Simulation summary

BaRuCoO₅ [No. 15] was studied in DFT-PBEsol (remark: doubtful: the moment doesn't fit the electron count, so bands are partly filled on this k-mesh), where its average DOS within approximately ±0.4 eV of the Fermi level equals 0.540 states/eV per atom, its electron spin polarization in an energy window around E_F equals -19.77 % and its maximum atom-resolved spin moment equals 2.175 Bohr magnetons.
Y₃RhIn₃Ge₂ [No. 189] was studied in DFT-PBEsol, where its average DOS within approximately ±0.4 eV of the Fermi level equals 0.342 states/eV per atom.
Within BEEF-vdW, Sc substituting for Zr in Zr2FeAl3 [R-3m] (1 in 8) is found to have an average DOS within approximately ±0.4 eV of the Fermi level of 0.908 states/eV per atom, an electron spin polarization in an energy window around E_F of -8.18 %, a M_tot per cell of 6.017 Bohr magnetons and a maximum atom-resolved spin moment of 2.005 Bohr magnetons.
Within r2SCAN+rVV10, platinum replacing indium in TiAl3-type Pd₃In [No. 139] (1-in-8 replacement) is found to have an average DOS within approximately ±0.4 eV of the Fermi level of 0.691 states/eV per atom.
Within DFT-HSE06, iron replacing platinum (4-fold site) in Sr₂IrPt₃Al₄ [No. 21] (1-in-9 replacement) is found to have an average DOS within approximately ±0.4 eV of the Fermi level of 0.358 states/eV per atom, an electron spin polarization in an energy window around E_F of 1.52 %, a M_tot per cell of 2.254 Bohr magnetons and a maximum atom-resolved spin moment of 2.740 Bohr magnetons.
Within r2SCAN+rVV10+SOC, LaIr₂GeP [No. 67] is found to have an average DOS within approximately ±0.4 eV of the Fermi level of 0.495 states/eV per atom.
Within optB88-vdW, a neutral boron interstitial defect in NbMo₃As₆ [No. 8] (30-atom simulation cell) is found to have an average DOS within approximately ±0.4 eV of the Fermi level of 0.435 states/eV per atom.
Yttrium replacing uranium (18-fold site) in UCo₄B [No. 191] (1-in-6 replacement) was studied in DFT-PBEsol (remark: doubtful), where its average DOS within approximately ±0.4 eV of the Fermi level equals 1.185 states/eV per atom, its electron spin polarization in an energy window around E_F equals -29.86 %, its M_tot per cell equals 5.953 Bohr magnetons and its maximum atom-resolved spin moment equals 1.113 Bohr magnetons.
Within WC, a neutral missing aluminum atom (site 4 of 5) in Pt₃NiCuAl₇ [No. 38] (24-atom simulation cell) is found to have an average DOS within approximately ±0.4 eV of the Fermi level of 0.429 states/eV per atom.
Within DFT-PBEsol, zinc replacing platinum in FeCoPtNi₅ [No. 123] (1-in-4 replacement) is found to have an average DOS within approximately ±0.4 eV of the Fermi level of 1.083 states/eV per atom, an electron spin polarization in an energy window around E_F of -53.44 %, a M_tot per cell of 30.89 Bohr magnetons and a maximum atom-resolved spin moment of 2.868 Bohr magnetons.
Within DFT-r2SCAN, Sc3FeGa3Sn2 [P-62m] is found to have an average DOS within approximately ±0.4 eV of the Fermi level of 0.342 states/eV per atom.
NbCoPtAl [F222] was studied in DFT-PBEsol (remark: doubtful: the average over energy may be far from the value at the Fermi level itself, and can even change the other way), where its average DOS within approximately ±0.4 eV of the Fermi level equals 0.587 states/eV per atom.
A neutral nickel-on-niobium antisite defect in Nb₂Ni₃Si [No. 166] (24-atom simulation cell) was studied in DFT-r2SCAN, where its average DOS within approximately ±0.4 eV of the Fermi level equals 0.966 states/eV per atom.
Within DFT-r2SCAN, iron replacing cobalt in CoCuF₆ [No. 148] (1-in-4 replacement) (remark: doubtful: the cells may differ in a second way, such as a distortion that only some of them made, so their differences needn't come from the stated change) is found to have an average DOS within approximately ±0.4 eV of the Fermi level of 0.093 states/eV per atom and an electron spin polarization in an energy window around E_F of -16.05 %.
Ti2RuAl3 [P63/mmc] was studied in r2SCAN+SOC, where its average DOS within approximately ±0.4 eV of the Fermi level equals 0.830 states/eV per atom.
Within DFT (LDA), Zr substituting for Y (next to 1 Bi, 2 P and 3 Te) in Y6BiP2Te3 [P-1] (1 in 18) is found to have an average DOS within approximately ±0.4 eV of the Fermi level of 0.331 states/eV per atom.
Chlorine replacing sulfur (next to 3 Cu and 1 Ge) in Cu₂GeS₃ (copper germanium sulphide) [No. 44] (1-in-15 replacement) was studied in DFT-r2SCAN, where its average DOS within approximately ±0.4 eV of the Fermi level equals 0.212 states/eV per atom.
Within DFT-r2SCAN, iron replacing indium (next to 2 N) in In₅NAs₄ [No. 44] (1-in-15 replacement) is found to have an average DOS within approximately ±0.4 eV of the Fermi level of 0.094 states/eV per atom, an electron spin polarization in an energy window around E_F of -40.42 %, a M_tot per cell of 4.951 Bohr magnetons and a maximum atom-resolved spin moment of 3.625 Bohr magnetons.
Within DFT-PBEsol, a neutral missing copper atom in PdCu₂ [No. 139] (27-atom simulation cell) is found to have an average DOS within approximately ±0.4 eV of the Fermi level of 0.399 states/eV per atom.
Within DFT-r2SCAN, mercury replacing gallium in Sc₃NiGa₂Al₃ [No. 157] (1-in-6 replacement) is found to have an average DOS within approximately ±0.4 eV of the Fermi level of 0.317 states/eV per atom.
A neutral native tin interstitial in V₂SnO₆ [No. 162] (27-atom simulation cell) was studied in DFT-PBEsol, where its average DOS within approximately ±0.4 eV of the Fermi level equals 0.416 states/eV per atom, its electron spin polarization in an energy window around E_F equals 12.60 %, its M_tot per cell equals 2.105 Bohr magnetons and its maximum atom-resolved spin moment equals 0.281 Bohr magnetons.
Hf₃Fe₈Ga [No. 8] was studied in DFT-PBEsol, where its average DOS within approximately ±0.4 eV of the Fermi level equals 0.852 states/eV per atom, its electron spin polarization in an energy window around E_F equals -2.34 % and its maximum atom-resolved spin moment equals 1.766 Bohr magnetons.
Pd8Sn3 [C2/m] was studied in DFT-PBEsol, where its average DOS within approximately ±0.4 eV of the Fermi level equals 0.431 states/eV per atom.
A neutral V vacancy (site 1 of 3) in V10Si6C [P-31m] (34-atom cell) was studied in DFT-r2SCAN, where its average DOS within approximately ±0.4 eV of the Fermi level equals 0.618 states/eV per atom.
Within DFT-r2SCAN, arsenic replacing nitrogen in Ti₆CN₂ [No. 136] (1-in-8 replacement) is found to have an average DOS within approximately ±0.4 eV of the Fermi level of 0.516 states/eV per atom.
A neutral native gallium interstitial in Ni₆ZnGa₈ [No. 148] (30-atom simulation cell) was studied in PBEsol+SOC, where its average DOS within approximately ±0.4 eV of the Fermi level equals 0.283 states/eV per atom.
Within DFT (LDA), RhWO₅ [No. 51] is found to have an average DOS within approximately ±0.4 eV of the Fermi level of 0.360 states/eV per atom and a maximum atom-resolved spin moment of 0.000 Bohr magnetons.
Boron replacing carbon (next to 3 C) in GeSiC₃ [No. 44] (1-in-30 replacement) was studied in DFT-r2SCAN, where its average DOS within approximately ±0.4 eV of the Fermi level equals 0.078 states/eV per atom.
A neutral nickel-on-indium antisite defect in NiAu₂In [No. 123] (32-atom simulation cell) was studied in DFT (LDA), where its average DOS within approximately ±0.4 eV of the Fermi level equals 0.531 states/eV per atom.
InAu₂Sb [No. 123] was studied in TM, where its average DOS within approximately ±0.4 eV of the Fermi level equals 0.412 states/eV per atom.
A neutral missing platinum atom (9-fold site) in CaPt₃P [No. 12] (30-atom simulation cell) was studied in DFT-HSE06, where its average DOS within approximately ±0.4 eV of the Fermi level equals 0.303 states/eV per atom.
Within DFT-PBEsol, a neutral gallium-on-scandium antisite defect in YScGa [No. 129] (24-atom simulation cell) is found to have an average DOS within approximately ±0.4 eV of the Fermi level of 1.193 states/eV per atom.